DFT results

Within PET-OMat-S (machine-learned potential), V_Sn⁰ in CdSn₂Te₃ (I4/mmm) (30-atom cell, from the pure elements) is found to have a defect formation energy of 0.6 eV.

V_S⁰ in ordered W₀.₇₅Mo₀.₂₅S₀.₅Te₁.₅ (Pmm2) (24-atom cell, from the pure elements) was studied in DFT (LDA) (remark: doubtful: it includes the strain energy of another functional's geometry), where its defect formation energy equals 4.0 eV.

Within r2SCAN+rVV10, a neutral Zr-on-V antisite in ZrVO4 (P2/c) (24-atom cell, from the pure elements) (remark: doubtful: it includes the strain energy of another functional's geometry) is found to have a defect formation energy of -2.5 eV.

Within DFT-PBEsol, La_Zn⁰ in La₄CuZn (P4/mmm) (24-atom cell, from the pure elements) is found to have a defect formation energy of 1.2 eV.

Fᵢ⁰ in Rb₂LiCdF₆ (Fm3̄m) (40-atom cell, from the pure elements) was studied in r2SCAN+SOC (remark: doubtful: it includes the strain energy of another functional's geometry), where its defect formation energy equals 0.6 eV.

V_Sn⁰ (site 1 of 2) in ScCoSn₄ (Fmmm) (24-atom cell, from the pure elements) was studied in hybrid DFT (HSE06) (remark: doubtful: it includes the strain energy of another functional's geometry), where its defect formation energy equals 1.1 eV.

A neutral O vacancy (site 3 of 3) in K6Fe2O5 (Cm) (26-atom cell, from the pure elements) was studied in hybrid DFT (HSE06), where its defect formation energy equals 4.7 eV.

Ti_Nb⁰ in TiNbGaC (P6̄m2) (32-atom cell, from the pure elements) was studied in DFT (r2SCAN), where its defect formation energy equals -0.4 eV.

Within r2SCAN-L, Sc_Rh⁰ in Sc₅Rh₂Au (Fmmm) (32-atom cell, from the pure elements) (remark: doubtful: it includes the strain energy of another functional's geometry) is found to have a defect formation energy of 3.6 eV.

Within hybrid DFT (HSE06), Nᵢ⁰ in La₃In₃Ga (P1̄) (28-atom cell, from the pure elements) (remark: doubtful: it includes the strain energy of another functional's geometry) is found to have a defect formation energy of -1.4 eV.

Within MS-PBEl, Ni_Pt⁰ in Co₂PtNi (I4/mmm) (36-atom cell, from the pure elements) (remark: doubtful: it includes the strain energy of another functional's geometry) is found to have a defect formation energy of 0.6 eV.

Within DFT (LDA), Mo_Li⁰ in Li₂MoOF₅ (Cm) (27-atom cell, from the pure elements) (remark: doubtful: it includes the strain energy of another functional's geometry) is found to have a defect formation energy of 5.3 eV.

Within r2SCAN+SOC, a neutral Rh-on-Sb antisite in Zr6RhSb2 (P31m) (27-atom cell, from the pure elements) (remark: doubtful: it includes the strain energy of another functional's geometry) is found to have a defect formation energy of 1.8 eV.

V_C⁰ (next to 3 Ta and 2 Ti) in Ta₃TiC₃Si (Cm) (24-atom cell, from the pure elements) was studied in DFT (LDA) (remark: doubtful: it includes the strain energy of another functional's geometry), where its defect formation energy equals 1.7 eV.

Within DFT-PBEsol, V_Te⁰ (site 6 of 8) in ordered Mg₀.₁₂₅Cd₀.₃₇₅Hg₀.₅Te (Pm) (32-atom cell, from the pure elements) is found to have a defect formation energy of 2.0 eV.

Hᵢ⁰ in BaOsBiO₆ (P312) (27-atom cell, from the pure elements) was studied in DFT (r2SCAN), where its defect formation energy equals 1.2 eV.

Within DFT-PBEsol, a neutral O vacancy (next to 2 Ta) in Ba3FeTa2O9 (P-3m1) (30-atom cell, from the pure elements) is found to have a defect formation energy of 6.2 eV.

Within DFT (LDA), Nb_Sc⁰ (site 2 of 2) in Sc₃TaNb₂C₆ (C2/m) (36-atom cell, from the pure elements) (remark: doubtful: it includes the strain energy of another functional's geometry) is found to have a defect formation energy of -0.1 eV.

V_Fe⁰ in GdFe₂B₂ (I4/mmm) (25-atom cell, from the pure elements) was studied in DFT (r2SCAN) (remark: doubtful: it includes the strain energy of another functional's geometry), where its defect formation energy equals 2.6 eV.

A neutral Ti-on-W antisite in WTiC2 (Pmm2) (32-atom cell, from the pure elements) was studied in PET-MAD-S 1.6 (machine-learned potential), where its defect formation energy equals -0.2 eV.

V_Sb⁰ in ordered LaAs₀.₈Sb₀.₂ (Immm) (50-atom cell, from the pure elements) was studied in r2SCAN+SOC (remark: doubtful: it includes the strain energy of another functional's geometry), where its defect formation energy equals 2.9 eV.

Within SevenNet-l3i5 (machine-learned potential), Teᵢ⁰ in Fe₃GeTe₂ (P6₃/mmc) (36-atom cell, from the pure elements) (remark: doubtful: it includes the strain energy of another functional's geometry) is found to have a defect formation energy of 1.9 eV.

V_O⁰ (site 4 of 6) in MgCdZn₄O₆ (Pm) (24-atom cell, from the pure elements) was studied in mBEEF (remark: doubtful: it includes the strain energy of another functional's geometry), where its defect formation energy equals 2.8 eV.

Fᵢ⁰ in Al₅NAs₄ (Cm) (30-atom cell, from the pure elements) was studied in WC (remark: doubtful: it includes the strain energy of another functional's geometry), where its defect formation energy equals -3.7 eV.

V_N⁰ in Ga₂NAs (R3m) (28-atom cell, from the pure elements) was studied in DFT-PBEsol, where its defect formation energy equals 0.0 eV.

V_Sn⁰ in BeZnSn₂As₄ (I4̄2m) (32-atom cell, from the pure elements) was studied in PET-OMAD-S+D3(BJ) (machine-learned potential), where its defect formation energy equals 3.6 eV.

Mg_Pd⁰ (site 5 of 5) in Mg₃Pd₁₂Al (P4/mmm) (32-atom cell, from the pure elements) was studied in mBEEF (remark: doubtful: it includes the strain energy of another functional's geometry), where its defect formation energy equals -1.2 eV.

V_S⁰ (next to 1 Sn and 2 W) in a sheet of SnWMoS₆ (27-atom cell, from the pure elements) was studied in vdW-DF2 (remark: doubtful: it includes the strain energy of another functional's geometry), where its defect formation energy equals 2.5 eV.

Within DFT (r2SCAN), Arᵢ⁰ in ordered In₀.₈Al₀.₂P₀.₂As₀.₈ (Cm) (30-atom cell, from the pure elements) is found to have a defect formation energy of 3.4 eV.

A neutral La-on-Au antisite in La3Au2Cu4 (C2/m) (27-atom cell, from the pure elements) was studied in r2SCAN+SOC (remark: doubtful: it includes the strain energy of another functional's geometry), where its defect formation energy equals 2.5 eV.

Within DFT (r2SCAN), a neutral Rb vacancy (12-fold site) in Rb5H3Cl2 (C2/m) (30-atom cell, from the pure elements) is found to have a defect formation energy of 3.1 eV.

Within hybrid DFT (HSE06), V_N⁰ in filled beta-Mn-type Mo₃Ni₂N (24-atom cell, from the pure elements) (remark: doubtful: it includes the strain energy of another functional's geometry) is found to have a defect formation energy of 2.5 eV.